When a nearest-neighbor V_O–C_O pair in m-ZrO2 (most stable geometry for each charge state) is calculated with DFT (r2SCAN) (remark: the supercell may bias an open shell's anisotropy; not checked against measurements), the minimum principal component of the elastic dipole tensor, charge state -1, Fermi level at the valence band maximum (positive for expansion) is 3.9 eV, the intermediate principal value of the elastic dipole tensor (positive = expansive) for charge state -1, Fermi level at the VBM is 5.4 eV and the largest elastic dipole eigenvalue at charge -1, Fermi energy at the valence-band maximum (positive if the lattice expands) is 10.0 eV.
We ran DFT (LDA) on polar orthorhombic (Pca21) Hf0.5Zr0.5O2 with Ge on 6.25% of the cation sites ((001) film at 0% biaxial strain, one quasi-random Hf15Zr15Ge2O64 cell, single domain, axis 1 the long one and 3 along the polarization as counted from fluorite) (remark: not checked against measurements) and found that its e33 is -1.76 C/m2, its e31 is -1.82 C/m2, its e32 is -1.72 C/m2, its e15 is -0.29 C/m2 and its e24 is 0.85 C/m2.
When an isolated pair of neutral He and F atoms (lowest electronic state found, relative to the separate atoms) is calculated with scalar-relativistic MP2 (remark: not checked against measurements), the interaction potential at an internuclear distance of 1.2 Å is 2.442 eV, the interaction potential at an internuclear distance of 1.3 Å is 1.637 eV, the interaction potential at an internuclear distance of 1.4 Å is 1.087 eV, the interaction potential at an internuclear distance of 1.5 Å is 0.713 eV, the interaction potential at an internuclear distance of 1.6 Å is 0.462 eV and the interaction potential at an internuclear distance of 1.8 Å is 0.186 eV.
When the band of the rock of CH3 bonded to C (mixed with the C-C stretch of CH2 bonded to C and Si; C-C stretch of CH3 bonded to C; the higher in wavenumber of 2 such; one mode per cell) at the reacting site after the step Si-H* + Si(nPr)(OMe)3 → Si-Si(nPr)(OMe)2* + MeOH on Si(100)-(2×1) with the dangling bond of each dimer atom saturated by H (cell covering 1.2 square nanometres) is calculated with DFT-PBEsol (remark: the product may have lower forms), the wave number (harmonic) is 887 cm-1.
When electron-impact dissociative attachment of HfOF2 gas forming HfOF and F⁻ is calculated with CCSD(T)//ωB97X-D3(BJ) (remark: not checked against measurements), the thermochemical threshold at 0 K is 3.00 eV.
When Ga-substituted CaTiO3 perovskite (2 Ga replacing Ti, 1 O vacancy, 8-f.u. cell) (lowest in energy of the configurations tested, no applied stress, space group Pm) is calculated with DFT-PBEsol (remark: not checked against measurements), the lowest zone-center optical phonon frequency of the 39-atom cell without LO-TO splitting is 68 cm-1 and the highest long-wavelength optical phonon frequency (39-atom cell, no longitudinal-transverse splitting) is 810 cm-1.
We ran ωB97X-D3(BJ) on gaseous Rh(SiH3)(CO)4 (name: tetracarbonyl(silyl)rhodium) and found that its ZPE is 1.580 eV.
When Al_i diffusion in monoclinic HfO2 (path: the lowest for long-range travel within one plane, charge +3) is calculated with DFT (r2SCAN) (remark: not checked against measurements), the Em(ΔV/V0 = -1.5%, hydrostatic strain) is 2.372 eV, the Em(ΔV/V0 = +1.5%, hydrostatic strain) is 2.366 eV, the migration barrier Em (ε_biaxial = -2%, (001) plane) is 2.532 eV, the migration barrier Em (ε_biaxial = +2%, (001) plane) is 2.166 eV, the migration barrier Em, uniaxially stressed along [100] to -1% strain is 2.306 eV and the migration barrier Em, uniaxially stressed along [100] to +1% strain is 2.451 eV.
When Ti interstitial within a freestanding 2H-MoS2 monolayer is calculated with dielectric-dependent range-separated hybrid r2SCAN (remark: such values missed their lab check), the ε(-/2-) − Ev is 2.87 eV, the Ec − ε(-/2-) is -0.12 eV and the vacuum-aligned ε(-1/-2) is -3.79 eV.
We ran LAK on r2SCAN geometries on an O atom (bonded to 2 Ga and 1 Zn; 3.54 Å from the defect) at an O vacancy holding one H (charge +1; as H on metal; the missing O was bonded to 1 In, 1 Ga and 1 Zn; nearest metals Ga at 1.8 Å, In at 2.1 Å, Zn at 2.5 Å, Ga at 2.8 Å and Zn at 3.4 Å) in a-InGaZnO (In:Ga:Zn = 1:2:1) (remark: such values missed their lab check; a learned potential made the glass) and found that its NQCC C_Q for ¹⁷O is 4.73 MHz.
We ran LC-ωPBE-D3(BJ)/SMD//B3LYP-D4 on HCl attack on GeH(GeH3)2–OH (molecular model of germanium) in water with cleavage of the Ge–O bond (associative route in 1 M pre-associated etchant with 3 extra explicit solvent waters) (remark: this method missed its lab check; no saddle was found, so a constrained structure stands in for it) and found that its ΔG of TS2 vs. separated reactants (Ge–O cleavage, 25 °C) is -10.1 kJ/mol.
We ran DD-PBE0 on F occupying the oxygen site in amorphous 2:1:1 In-Ga-Zn oxide (on a fourfold-coordinated O site with Zn (1.91, 1.95 Å) and In (2.18, 2.28 Å) neighbors in the defect-free host) (remark: a learned potential made the glass; not checked against measurements; one site in one model) and found that its O-vacancy filling reaction energy vs. ½F2 (q_empty = 0, q_filled = +1, EF at CBM, favorable below zero) is -4.48 eV and its O-vacancy filling reaction energy vs. ½F2 (q_empty = +2, q_filled = +1, EF at CBM, favorable below zero) is -4.95 eV.
We ran hybrid DFT (HSE06) on Zr on Si's site in beta-Si3N4 (P63/m) (charge -1, spin 1/2, about Cs symmetry, nucleus: Si with 4 N at 1.72 to 1.76 Å, 3.58 Å from the atom with the most spin, mean of 2 alike) and found that its integrated spin magnetization in the atom's Voronoi volume is 0.004 electrons, its s-projected spin magnetization within the atom's PAW sphere is 0.001 electrons and its l = 1 component of the spin population in the atom's PAW sphere is 0.001 electrons.
When gaseous YCl2(SMe)⁻ (doublet, anion of: dichloro(methanethiolato)yttrium) is calculated with ωB97X-D3(BJ), the ZPE is 1.101 eV, the lowest vibrational frequency in the harmonic approximation is 50 cm-1 and the maximum harmonic vibrational wavenumber is 3148 cm-1.
When an O vacancy with added S near the interface of amorphous HfO2 on amorphous In3GaZn2O8 (0.5 Å into the amorphous In3GaZn2O8 from interface 1) is calculated with DFT (r2SCAN) (remark: one site in one model; one charge is only metastable; the glass itself may hold the carrier; the same calculation in HSE06 missed its lab check), the thermodynamic transition level ε(+1/0) relative to the valence band maximum of amorphous In3GaZn2O8 is -0.27 eV.
We ran ωB97M-V/C-PCM//B3LYP-D4 with no outer waters and a literature proton hydration energy on the aqueous equilibrium [Sb(OH)3] + HSO4⁻ + H⁺ ⇌ [Sb(SO4)(OH)(H2O)2] (ligand, in any protonation state: sulfate) (remark: not checked against measurements, and ωB97M-V/SMD's mean absolute error on binding constants is 8.1 log units) and found that its logarithmic equilibrium constant log K at 25 °C is -6.9.
We ran r2SCAN-D4//PBE0-D3(BJ) on the gas-phase reaction Ti(C5Me5)(OMe)3 + HF → Ti(C5Me5)F(OMe)2 + MeOH (remark: not checked against measurements; the reactants first form a complex; the barrier from the reactants' complex may be much higher) and found that its single-step enthalpy barrier at 298 K from separated reactants is -38.8 kJ/mol.
When oxygen vacancy (V_O) in the vicinity of the Al2O3/GaN(0001) interface (4.8 Å inside the a-Al2O3 layer, measured from interface 1 with the Ga-face (0001) of GaN, site bonded to 3 Al atoms) is calculated with DFT (r2SCAN) (remark: one site in one model; a lower structure may be missing; the same calculation in HSE06 missed its lab check), the defect transition level (+2/0) above EV of GaN is 1.48 eV.
When V_As in cubic GaAs (charge +1, atom: As with 4 Ga at 2.40 to 2.49 Å, 4.0 Å from the defect) is calculated with DFT (r2SCAN) (remark: the vacancy's electrons may be shared out unevenly), the net Bader charge on As in the ground state is -0.65 e and the Bader charge difference Δq of As (defective minus pristine crystal) is 0.02 e.
When the aqueous cleavage of the Si-O bond of Si(OPO(OH)2)(OSiH3)2-OSiH3 (a cluster model of SiO2) by water (helped by H3PO4) (3 extra explicit H2O, [etchant] = 1 M, associative pathway) is calculated with ωB97M-V/C-PCM//B3LYP-D4 (remark: this method missed its lab check), the product-complex free energy at 25 °C, referenced to the free reactants is 25.7 kJ/mol.
When Mn_i diffusion in ZrHfO4 (Pc) (an ordered alloy, path: the lowest for long-range travel along one line, charge +3) is calculated with hybrid DFT (HSE06) (remark: a rival form or path lies close; the supercell may bias an open shell's anisotropy; not checked against measurements), the rate of change of the diffusion barrier with equibiaxial tensile strain in the (001) plane is -34 meV/% and the change in migration barrier per unit tensile strain, uniaxial stress along [100] is -43 meV/%.
When wurtzite GaN alloyed with Y at 16.7% of the cation sites ((0001) film, biaxial strain ε = -2%, one Ga40Y8N48 quasirandom cell, lowest-lying unconstrained +P to −P path found, 48 f.u.) is calculated with DFT-PBEsol (remark: not checked against measurements), the ferroelectric switching energy barrier is 91.3 meV per formula unit.
When an O atom (bonded to 2 In and 2 Zn; 3.23 Å from the defect) at an O vacancy (charge 0; the missing O was bonded to 3 In and 1 Ga; nearest metals In at 2.0 Å, Ga at 2.0 Å, In at 2.2 Å, In at 2.5 Å and Zn at 3.5 Å) in amorphous InGaZnO4 of low density (4.75 g/cm³) is calculated with DFT (r2SCAN) (remark: such values missed their lab check; a learned potential made the glass; the sign means little, as η is near 1), the NQCC C_Q for ¹⁷O is -1.94 MHz and the EFG tensor asymmetry is 0.93.
When a nearest-neighbor V_Ga–B_Ga pair in hexagonal GaN (charge -2, spin 1/2, about C1 symmetry, nucleus: Ga with 4 N at 1.93 to 2.00 Å, 2.0 Å from the atom with the most spin) is calculated with DD-PBE0 on HSE06 geometries, the integrated spin magnetization in the atom's Voronoi volume is -0.004 electrons.